DFT results

| Formula | Case | Method | TS distance between the H and Si atoms that become bonded [Å] | TS distance between the H and Cl atoms that become bonded [Å] | d(H–H) at the TS (bond cleaved) [Å] | Transition-state interatomic distance of the Si–Cl bond broken in the reaction [Å] | Lower limit of the transition-state imaginary frequency [1/cm] |
|---|---|---|---|---|---|---|---|
| chlorine-covered silicon (001)-2×1 surface with its in-plane lattice parameter changed by +3.0% | reaction H2(g) + Cl* → H* + HCl(g) (exchange with a surface group; the two bonds swap partners) at a surface Si atom, in-plane supercell area 2.51 nm² | r²SCAN+rVV10 | 1.72 | 1.79 | 0.88 | 2.63 | 620 |